Calculated properties

Task: estimate the SevenNet-0 (machine-learned potential) result for neutral Ir on the Hf site (14-fold site) in Hf6IrSb2 [P31m, #157] (27 atoms per supercell, pure elements as reference).
Answer: E_form -0.1 eV

Task: estimate the DFT-LDA result for Hg2GeSiP4 [I-4, #82].
Answer: Debye temperature from elastic constants 320.1 K

Q: What does r²SCAN give for Pd8Te7Cl [Cm, #8] (close dopant pair)?
A: The shortest Cl–Cl distance is 3.539 angstrom.

Q: What does PET-OMat-S (machine-learned potential) give for Sr2Te3Se3 [Cm]?
A: The V/N is 30 A^3/atom.

Task: estimate the r²SCAN result for W-site In (site 2 of 3) in W3Se2Te4 [P3m1, #156] (sublattice concentration 1/12) (remark: doubtful).
Answer: calculated maximum gap around the Fermi energy 0.592 eV

Q: What does SevenNet-l3i5 (machine-learned potential) give for Cu-site Te in CuPN2 [I-42d, #122] (sublattice concentration 1/8) (remark: doubtful)?
A: The substitution energy E_sub is 4.1 eV.

Q: What does r²SCAN give for Ca2MnNi4As3 [P-4m2, #115] (remark: not the ground state)?
A: The lattice constant a is 4.004 angstrom and the c is 9.945 angstrom.

Q: What does HISS give for YBiO4 [P2/c] (remark: doubtful)?
A: The calculated maximum gap around the Fermi energy is 3.647 eV and the calculated energy of the lowest unoccupied state relative to the highest occupied state is 3.647 eV.

Task: estimate the HSE result for Sc2Hf3ZrZn6 [I4mm, #107].
Answer: calculated bandgap 0.0 eV

Task: estimate the PET-OMat-S+D3(BJ) (machine-learned potential) result for a 2D sheet of AlPS4 [C2/m, #12] (2-layer slab).
Answer: energy of cleavage 0.3 J m-2

Q: What does PET-OMat-S (machine-learned potential) give for Fe4Ir (110) [I4/m, #87] (9.1 Å thick film)?
A: The surface formation energy is 2.6 J m-2.

Q: What does HSEsol give for ordered MgS0.2Te0.8 (100) [I-4m2, #119] (9.0 Å thick film) (remark: doubtful: the cells may differ in a second way, such as a distortion that only some of them made, so their differences needn't come from the stated change)?
A: The electron affinity χ is 3.1 eV.

Q: What does optB88-vdW give for Au-site Ag (site 1 of 2) in AuIn2 [P31m, #157] (sublattice concentration 1/9) (remark: doubtful: it includes the strain energy of another functional's geometry)?
A: The substitution energy E_sub is 0.5 eV.

Task: estimate the r2SCAN+rVV10 result for Ge-site Li (site 2 of 2) in ScGe2BiSe5 [P3m1, #156] (sublattice concentration 1/8).
Answer: DOS near EF (about ±0.4 eV) 0.129 states/eV per atom

Q: What does SCAN+rVV10 give for WRu3Ge4 [R3, #146]?
A: The DOS near EF (about ±0.4 eV) is 0.581 states/eV per atom.

Task: estimate the r²SCAN result for alpha-LiN3.
Answer: calculated bandgap 4.1 eV